First-principles data

We ran PET-OMat-S (machine-learned potential) on BaCaTi2O6 (P4/mmm) ((110)-plane biaxial strain: +2.4%, cell clamped out of plane) and found that its energy relative to the unstrained cell is 16.68 meV/atom and its mean in-plane stress, positive in tension is 8.460 GPa.
When MoCrB8 (C2/m) is calculated with PBEsol, the volume is 7.9 Å³ per atom.